According to r2SCAN+rVV10, the reaction Co* + CO(g) → Co(CO)(g) at the added Co atom (originally bonded to 3 Co) on Co(0001) carrying one adatom (1.31 nm² surface cell) (remark: not checked against measurements) has an overall energy of reaction per atom etched of 2.37 eV.
At the HSE06 on r2SCAN geometries level, an O atom (bonded to 1 In and 2 Ga at 1.87 to 2.29 Å) in InGaZnO<sub>4</sub> with an amorphous structure (melt-quench model no. 4, without defects) (remark: such values missed their lab check; a learned potential made the glass) shows a nuclear quadrupole coupling constant C_Q of ¹⁷O of 5.02 MHz.
According to optB88-vdW//rev-vdW-DF2, the reaction MoO2F* → MoO2* + F* on Mo(110) (remark: this method puts whole depositions too far uphill) has a reaction energy with each species adsorbed separately of 0.06 eV.
At the HSE06 hybrid DFT level, oxygen-vacancy–hydrogen complex near the interface of an amorphous HfO<sub>2</sub> film on amorphous InGaZn<sub>4</sub>O<sub>7</sub> (in the amorphous HfO<sub>2</sub>, 1.0 Å away from interface 1) (remark: one site in one model; the defect moves or rebonds away from this site; a lower structure may be missing; the passivant doesn't stay bonded at the defect; includes a wider rearrangement of the stack; its depth differs with its charge; not checked against measurements) shows a binding energy (positive if bound) relative to interstitial H 4.7 Å into the amorphous HfO<sub>2</sub>, Fermi level at the VBM of amorphous InGaZn<sub>4</sub>O<sub>7</sub> of -1.03 eV, a binding energy relative to interstitial H 4.7 Å into amorphous HfO<sub>2</sub>, bound positive, midgap Fermi level of amorphous InGaZn<sub>4</sub>O<sub>7</sub> of -1.03 eV and an E<sub>b</sub> (positive if bound) vs. interstitial H 4.7 Å into amorphous HfO<sub>2</sub>, E<sub>F</sub> at the conduction band minimum of amorphous InGaZn<sub>4</sub>O<sub>7</sub> of -1.03 eV.